Calculated properties

[r2SCAN meta-GGA] WMo₂Cr [#99], (110) slab, 6.5 Å slab: mean distance to the nearest neighbour = 2.567 Å, distance between the film's outermost nuclei = 4.360 Å, shortest distance between two atoms = 2.490 Å
[r2SCAN meta-GGA] Sn3AsTe2 [I4/mmm], (110) surface, 6.1 Å film: mean distance to the nearest neighbour = 2.850 Å, distance between the film's outermost nuclei = 3.311 Å, shortest distance between two atoms = 2.721 Å
[r2SCAN meta-GGA] YCr₂O₆ [#162], (112̄0) slab, 9.8 Å slab: mean distance to the nearest neighbour = 1.819 Å, distance between the film's outermost nuclei = 9.140 Å, shortest distance between two atoms = 1.613 Å
[r2SCAN meta-GGA] Nb₂CoAl₃ [#194], (101̄0) slab, 13.3 Å slab: mean distance to the nearest neighbour = 2.561 Å, distance between the film's outermost nuclei = 11.94 Å, shortest distance between two atoms = 2.412 Å
[DFT (PBEsol)] ordered Sb₂Se₀.₅Te₂.₅ [#44], (010) slab, 12.3 Å slab: mean distance to the nearest neighbour = 2.853 Å, distance between the film's outermost nuclei = 15.74 Å, shortest distance between two atoms = 2.728 Å
[r2SCAN meta-GGA] Y₂IrNi [#38], (010) slab, 3.9 Å slab: mean distance to the nearest neighbour = 2.590 Å, distance between the film's outermost nuclei = 2.489 Å, shortest distance between two atoms = 2.468 Å
[r2SCAN meta-GGA] CsMo₃S₃ [#176], (0001) slab, 6.6 Å slab: mean distance to the nearest neighbour = 2.600 Å, distance between the film's outermost nuclei = 4.406 Å, shortest distance between two atoms = 2.439 Å
[r2SCAN meta-GGA] Au3Cu2 [I4/mmm], (110) surface, 4.0 Å film: mean distance to the nearest neighbour = 2.602 Å, distance between the film's outermost nuclei = 2.129 Å, shortest distance between two atoms = 2.598 Å